Calculated properties

r2SCAN run on EuAl2S4 (space group Cccm) finished: E_f = -1.7 eV per atom
HSE06 run on ordered ZnTe0.5Se0.5 (space group #122) finished: E_f = -0.7 eV per atom
HSE06 run on GaSm3O6 (space group #36) finished: E_f = -3.2 eV per atom
r2SCAN run on Pb3InZr5 (space group #193) finished: E_f = -0.4 eV per atom
r2SCAN run on PdRb2F5 (space group #123) finished: E_f = -2.3 eV per atom
r2SCAN+rVV10 run on SnCdCu2Te2Se2 (space group #5) finished: E_f = -0.3 eV per atom
r2SCAN run on RuBa4O6 (space group #167) finished: E_f = -2.5 eV per atom
r2SCAN run on Sc5O2 (space group #15) finished: E_f = -1.8 eV per atom
r2SCAN run on Zr6Ge2O (space group P4/mnc) finished: E_f = -0.9 eV per atom
r2SCAN run on MoYN3 (space group #15) finished: E_f = -1.1 eV per atom
r2SCAN run on IrMg6 (space group #63) finished: E_f = -0.2 eV per atom
r2SCAN+rVV10 run on YAsTe (space group #62) finished: E_f = -1.4 eV per atom
r2SCAN run on PtTi3 (space group #223) finished: E_f = -0.7 eV per atom
r2SCAN run on ordered Mg0.5Hg0.5Se (space group #122) finished: E_f = -0.8 eV per atom
r2SCAN run on Zr6FeTe2 (space group P-62m) finished: E_f = -0.5 eV per atom
r2SCAN run on tungsten semicarbide (space group #140) finished: E_f = 0.4 eV per atom; vs measured: W2C (phase not stated): formation enthalpy = -26 kJ/mol (298 K)